At the GGA-PBEsol level, SnAg3Au3In5 (space group #156) shows an energy of formation of -0.1 eV per atom.
According to GGA-PBEsol, TiCo2Al2 (space group #160) ([0001] axis strained by -3%, remaining dimensions unchanged) has a computed band gap of 0.0 eV.
At the r²SCAN level, VCrP (space group #189) shows a density of states within about 0.2 eV of the Fermi level of 0.845 states/eV per atom.
At the r²SCAN level, LaAuZn2Si (space group Imm2) (+1.2% uniaxial strain along [100]) shows a density of states within about 0.2 eV of the Fermi level of 0.338 states/eV per atom, an energy relative to the unstrained cell of 0.851 meV/atom and a uniaxial stress, positive in tension of 1.333 GPa.
According to r²SCAN, Y4Sb3Bi (space group Cmmm) has a density of 6.359 g/cm³ and a mean distance to the nearest neighbour of 3.109 Å.
At the PET-OMat-S (machine-learned potential) level, Ti6IrBi (space group #200) (under an applied pressure of 6 GPa) shows a volume of 16 Å³ per atom.
According to HSE, CaV2O6 (space group #12) (-1% [010] uniaxial strain) has a computed smallest direct gap of 4.648 eV, an energy relative to the unstrained cell of 0.756 meV/atom and a uniaxial stress, positive in tension of -1.478 GPa.
At the PET-OMat-S (machine-learned potential) level, K2In2S3Te (space group #5) ((010) biaxial strain, ε = -1%) shows an energy relative to the unstrained cell of 0.727 meV/atom and a mean in-plane stress, positive in tension of -0.365 GPa.
According to vdW-DF-C09, C6H9GaF3NO (space group #14) has an energy of formation of -0.7 eV per atom.
At the r2SCAN+D3(BJ) level, C20H13Br2P (space group #2) (remark: doubtful: the cell isn't fully relaxed) shows an energy of formation of 0.0 eV per atom.
According to r2SCAN+rVV10, Ti5Ru4Al (space group P4/mmm) has an energy of formation of -0.7 eV per atom.
At the r2SCAN+D3(BJ) level, La4SiGeBr4 (space group P2/m) shows a volume of 33 Å³ per atom.
At the r²SCAN level, ZrCoGa5 (space group #123) (in the LuCoGa5 lattice) shows a density of states within about 0.2 eV of the Fermi level of 0.356 states/eV per atom.
According to HSE, Cs2SnCl3Br (space group #107) (remark: doubtful: it includes the strain energy of another functional's geometry) has an energy of formation of -1.6 eV per atom.
According to GGA-PBEsol, DyCuPb (space group #216) has a density of 10.49 g/cm³, a mean distance to the nearest neighbour of 2.813 Å, a lattice constant a of 6.497 Å and a mean distance from the Cu site to its 8 nearest neighbours of 2.813 Å.
At the SevenNet-l3i5 (machine-learned potential) level, SnNi3Au3In3 (space group #156) shows a lowest optical phonon at the zone centre (negative if imaginary) of 14.28 cm⁻¹.
At the GGA-PBEsol level, Mn2AlGaN (space group #123) shows a bulk modulus of 121 GPa.
According to GGA-PBEsol, Al2PAs (space group #166) has a volume of 22 Å³ per atom.
At the r²SCAN level, ZrTi4Se10 (space group #164) (remark: doubtful: it includes the strain energy of another functional's geometry) shows an energy of formation of -1.3 eV per atom.
According to PET-MAD-S 1.6+D3(BJ) (machine-learned potential), CdZn5Se4Te2 (space group P31m) (-0.8% biaxial strain in the (0001) plane) has a volume of 25 Å³ per atom.
According to vdW-DF-C09, MnGeO2 (space group Cmc21) has a largest spin moment on one atom of 4.258 μB.
At the GGA-PBEsol level, CuSbF6 (space group #164) shows an energy of formation of -1.9 eV per atom.
According to AM05, tetragonal CaTiO3 (-1.5% [110] uniaxial strain) (remark: doubtful) has a hole mass (harmonic mean over directions) of 0.669 m_e.
At the GGA-PBEsol level, BaPdAuGa (space group #160) shows a bulk modulus of 60 GPa.